BiInAg (Immm) | r2SCAN+D4 | calculated band gap: 0.0 eV
TaTi$_2$Sc$_3$N$_6$ (C2/m), neutral Sc-site vacancy (site 2 of 2), 36-atom simulation cell, with respect to the elemental phases | GGA-PBEsol | defect formation energy: 4.1 eV
OsCs$_2$O$_4$ (I$\bar{4}$2m) | HSE06 | density: 4.169 g/cm³ | mean distance to the nearest neighbour: 2.130 Å | lattice constant a: 6.887 Å | lattice constant c: 8.732 Å | mean distance from Cs to its 4 nearest neighbours: 3.010 Å
CoFeSi (Pnma), (010) surface plane, t$_{film}$ = 3.7 Å | PBEsol+SOC | density of states within about 0.2 eV of the Fermi level: 1.008 states/eV per atom | largest spin moment on one atom: 2.311 μB | largest orbital moment on one atom, in size: 0.079 μB
Ag$_2$Sc$_2$Sr$_2$Te$_3$Se$_3$ (Amm2) | r²SCAN | density: 5.657 g/cm³ | mean distance to the nearest neighbour: 2.780 Å | lattice constant a: 10.85 Å | lattice constant b: 4.218 Å | lattice constant c: 14.12 Å | mean distance from Te to its 3 nearest neighbours: 2.895 Å
RhMnZr$_2$ (P4/mmm) | GGA-PBEsol | bulk modulus: 178 GPa
AgTiHfHg (Cmm2) | PBEsol+DMFT | largest lasting moment of a d shell in the paramagnet: 0.132 μB | largest instantaneous moment of a d shell: 1.666 μB | mass enhancement of the quasiparticles: 1.099
TaTe$_5$ (Cmcm), sheet, 2 ML | r2SCAN+D3(BJ) (remark: doubtful) | work function: 4.2 eV
ZnBeS$_2$ (Pmn2$_1$), (010) surface plane, t$_{film}$ = 21.7 Å | LDA (remark: doubtful: it includes the strain energy of another functional's geometry) | surface energy: 0.8 J/m2
CoZr$_3$Ge$_2$ (Pnma) | MACE-MPA-0 (machine-learned potential) | volume: 18 Å³/atom
Al$_2$Ag$_2$Y (P4/nmm), (110) surface plane, t$_{film}$ = 8.5 Å | HSE06 | calculated band gap: 0.0 eV
Pb$_3$Zr$_5$ (P6$_3$/mcm), Sc replacing Zr (8-fold site), substituted fraction x = 1/20 | SG4 (remark: doubtful: it includes the strain energy of another functional's geometry) | substitution energy: -0.2 eV